1. tetragonal strontium vanadium molybdenum oxide (Sr$_2$VMoO$_6$) (#123): HSE calculated band gap 0.0 eV
2. NaCo2InF8 (Cmmm): r2SCAN+U distance to the next valence band of its spin 0.06 eV